[PBEsol + dilute-defect thermodynamics] lanthanum disilicide (LaSi2) (I41/amd, #141), lanthanum self-interstitial (remark: not checked against measurements; may not be converged with the cell's size): effective formation energy at low temperature (stoichiometric crystal) = 7.17 eV
[r²SCAN + one-dimensional multiphonon theory with HSE06 coupling] zinc-blende gallium arsenide, arsenic-on-gallium antisite, total magnetization (μB): 0 for q = +2, 1 for q = +1 (remark: other routes probably dominate; depends on where the coupling is taken; such values missed their lab check badly, and real capture can be far faster): direct multiphonon capture cross-section at 300 K (hole capture at charge +1) = 9.2e-18 cm²
[LAK + Boltzmann transport with a constant mean free path] Sc3SnC (Pm-3m), r2SCAN structure (remark: not checked against measurements): transverse orbital magnetoresistance Δρ/ρ (averaged over three axes, with field times mean free path at 100 T nm) = 0.20 %, transverse orbital magnetoresistance Δρ/ρ (averaged over three axes, with field times mean free path at 1000 T nm) = 13 %, longitudinal orbital magnetoresistance Δρ/ρ (averaged over three axes, with field times mean free path at 100 T nm) = 0.042 %, longitudinal orbital magnetoresistance Δρ/ρ (averaged over three axes, with field times mean free path at 1000 T nm) = 1.7 %
[GGA-PBEsol] Sr-doped m-ZrO2 (P21/c), 3.12 cat% Sr, with 1.56% compensating O vacancies, -3% biaxial strain relative to the polar phase's (001) plane, lowest-energy orientation for this phase, one Zr31SrO63 SQS cell (remark: not checked against measurements): mean static permittivity (at fixed strain) = 19.6, static permittivity normal to the film (at fixed strain, with its long axis along the film's normal and its twofold axis in the film's plane) = 16.8, mean optical permittivity = 5.30, lowest principal static permittivity (at fixed strain) = 16.6, middle principal static permittivity (at fixed strain) = 20.5, highest principal static permittivity (at fixed strain) = 21.6
[PBEsol + a Boltzmann size-effect model] AlTi2C MAX phase, Fuchs–Sondheimer p = 0, no grain-boundary scattering, averaged over orientations (remark: not checked against measurements; its bulk resistivity comes from a calculation that missed its lab check): thin-film resistivity at 295 K (5 nm thick) = 43.6 μΩ cm, thin-film resistivity at 295 K (10 nm thick) = 30.6 μΩ cm, thin-film resistivity at 295 K (20 nm thick) = 23.5 μΩ cm, thin-film resistivity at 295 K (50 nm thick) = 19.1 μΩ cm
[PBEsol + SOC + Landauer transport] Ti solute at the fcc Ir Σ3 (111)[1-10] STGB (coherent twin), substitutional solute on the Ir site, 1.3 atoms nm⁻² (remark: the same calculation in r2SCAN missed its lab check on pure metals' clean boundaries; may not be converged): specific resistance added to the clean boundary's = 0.088 fΩ m², specific resistance = 0.225 fΩ m², mean electron reflection probability = 29.0 %, Landauer conductance per area = 1.287 ×10¹⁵ S/m²
[PBEsol (partly with r²SCAN force constants) + T-matrix] monoclinic hafnium oxide, silicon incorporated on the hafnium sublattice, neutral charge state, relaxed off-site Si configuration (remark: not checked against measurements; the host's anharmonic force constants fit less well than usual; rough, as an atom is too loosely held to be harmonic): resonant phonon-scattering frequency = 0.77 THz
[HSE06 on r²SCAN geometries] zinc-doped InAs (F-43m) with a dopant concentration of 5.6×10²⁰ atoms/cm³ (3.12% of the indium replaced), ordered doping with neutral centers, lattice parameters constrained to undoped r2SCAN+rVV10 values, excluding spin-orbit coupling (remark: this method missed its lab check): rise of the absorption edge (undoped host with as many holes in rigid bands) = 0.387 eV, optical effective mass (undoped host with as many holes in rigid bands) = 0.450 m_e, unscreened plasma energy (undoped host with as many holes in rigid bands) = 1.30 eV
[HSE06 on r²SCAN+rVV10 geometries] unsupported (100) nanosheet comprising 6 cationic layers of orthorhombic Pbcn-Hf0.5Zr0.5O2, indexing basis (a, b, c) = (4.9, 5.7, 5.2) Å, interleaved Hf and Zr planes, ε_∥ = +3% (biaxial), both faces bare (remark: not checked against measurements; the k-mesh can miss a band edge): electron affinity (from the bulk band edge, mean of both faces) = 2.92 eV
[HSE] Si2N2O (Cmc21), vacancy of Si, charge -1, spin 1/2, about C1 symmetry, nucleus: Si with 1 O at 1.63 Å and 3 N at 1.72 to 1.73 Å, 3.7 Å from the atom with the most spin (remark: this charge is never the stable one; the isotropic part lacks core polarization): isotropic ²⁹Si hyperfine coupling a = 1.59 MHz, axial ²⁹Si hyperfine coupling b (A∥ = a + 2b) = 0.23 MHz
[CCSD(T)//ωB97X-D3(BJ)] dissociative ionization of gas-phase InH2Cl by electron impact to give InHCl⁺ + H + 2e⁻ (remark: not checked against measurements): thermochemical threshold energy at 0 K = 10.32 eV
[rev-vdW-DF2] the reaction CH2CHCC* → CHCHCC* + H* on Mo(321) (remark: not checked against measurements): reaction energy (each species adsorbed separately) = -0.38 eV